First-principles data

crystal & system & method & remark & highest single-atom hydrogen recoil energy in the target [eV] \\
\hline
AlN(0001) terminated by NH$_{2}$ on 75 % and NH$_{3}$ on 25 % of the top-layer Al atoms & one impact of a neutral 50 eV Ar atom, incident along the normal, on a line that passes 0.88 Å from H 0.5 Å above the top and 0.77 Å from H 0.3 Å above the top, slab at 0 K & r2SCAN molecular dynamics & one trajectory, not a mean & 2.74 \\